At the DFT-r2SCAN level, Zn2SnO4 (P4122) with 25% Ge substitution for Sn (3.1×10²¹ cm⁻³) (periodic array of neutral dopants, at the undoped r2SCAN lattice, site symmetry 2) (remark: not checked against measurements) shows an average Ge nearest-neighbor distance of 1.945 Å, a shortest Ge nearest-neighbor distance of 1.892 Å, a longest bond length around Ge of 2.000 Å, a distance of Ge from the ideal lattice position of 0.03 Å and a mean nearest-neighbour distance at the substitution site in the pristine host of 2.076 Å.
At the DFT-HSE06 level, the Zr-Ga pair (Zr_Si–Ga_Si) in alpha-quartz silicon dioxide (space group P3_221) (net spin 2 μB at charge +1 and 1 μB at charge 0, in a metastable form at charge +1) (remark: the same atoms are lower as another defect; from an extrapolated curve; such barriers missed their lab check, and real ones can be far lower) shows a height of the crossing point above the initial-state minimum in the configuration coordinate diagram, hole capture at q = 0 of 0.20 eV and a nonradiative hole capture barrier in the Marcus approximation, charge state 0 before capture of 0.21 eV.
According to optB88-vdW//rev-vdW-DF2, the reaction Rh(EtCp)(CO)2(g) + 0.1786 CH3CH2OH(g) → Rh(s) + 5/7 cyclo[C(CHCH3)CHCHCHCH](g) + 2.179 CH2CO(g) (remark: this method missed its lab check, putting depositions too far uphill) has an electronic energy change of the reaction, ΔE of 2.76 eV, a Gibbs reaction energy at 200 °C, all gases at 1 bar each of 1.18 eV, a Gibbs reaction energy at 300 °C, all gases at 1 bar each of 0.90 eV and a Gibbs reaction energy at 400 °C, all gases at 1 bar each of 0.62 eV.
At the B2GP-PLYP-D3(BJ)//ωB97X-D3(BJ) level, gaseous GeH3(hmds) (name: (bis(trimethylsilyl)amino)germane) (remark: not checked against measurements) shows an IP_vert of 8.63 eV and an adiabatic ionisation energy of 8.09 eV.
According to PBEsol on r²SCAN geometries, the B primary knock-on atom (PKA) in boron nitride (hexagonal BN structure, bonded to 3 N, 192-atom cell at 0 K, at r2SCAN+rVV10's lattice, kicked along [-0.54 -0.46 1 0.4], 43° from pointing at a bonded neighbour, on a line that passes 0.8 Å from the B atom 5.0 Å ahead, one trajectory after a recoil of 32.6 eV) (remark: not checked against measurements) has a trajectory's peak potential energy above that of the defect-free crystal of 25.23 eV.
At the r²SCAN+rVV10 level, the band of the symmetric C-H stretch of CH3 bonded to Si (2 modes per cell) at the reacting site after the step SiMe3* → SiMe2* + Me* (earlier: SiMe3(NMe2) dissociates at its bond to NMe2) on clean Ir(111) (1.0 nm² cell) (remark: not checked against measurements; the product may have lower forms) shows an infrared intensity per cell for polarization perpendicular to the surface of 1.9 km/mol.
According to harmonic transition-state theory on optB88-vdW//rev-vdW-DF2, the reaction Ni(CH2CHCH)(Cp)* → Ni(Cp)* + CH2CHCH* on Ni/Si-terminated NiSi(010) (axes b < a < c) (remark: the same calculation in rev-vdW-DF2 missed its lab check on barriers; an adsorbate's ring lies on the surface, and has nearly left its metal) has a log10 k_fwd (s⁻¹) at 200 °C of 7.1, a log10 k_fwd (s⁻¹) at 300 °C of 8.1 and a log10 k_fwd (s⁻¹) at 400 °C of 8.9.
According to DD-RSH-CAM, a K interstitial defect (K_i) in zinc-blende cadmium sulphide (space group F-43m) (remark: a lower state may be missing; this method missed its lab check) has a highest stable charge state of 1 e and a minimum stable charge state of 0.00 e.